DFT results

We ran DD-RSH-CAM on MgAl2SiN4 (Pc) and found that its theoretical bandgap is 6.32 eV.
We ran HSE06 on ScHfCAs (P63mc) and found that its theoretical bandgap is 0.00 eV.
We ran G0W0 with spin-orbit coupling on monoclinic RbSb2O4(PO4) (C2/c, monoclinic) and found that its theoretical bandgap is 5.30 eV.
When Sr2La2Ge2O9 (P21/c) is calculated with HSE06, the theoretical bandgap is 5.19 eV.
When rhombohedral Pb2Bi7Se (R3m, rhombohedral) is calculated with r2SCAN+rVV10, the theoretical bandgap is 0.00 eV.
We ran HSE06 on NaLi2BaYCd2Sb4 (P21/m) and found that its theoretical bandgap is 0.71 eV.
We ran r2SCAN on tetragonal TiCu3Si2 (P4/nmm, tetragonal) and found that its theoretical bandgap is 0.00 eV.
When α-aluminum trifluoride is calculated with DD-r2SCANH, the theoretical bandgap is 14.98 eV. Experiment gives it a band gap of 11.0 eV (approximate value).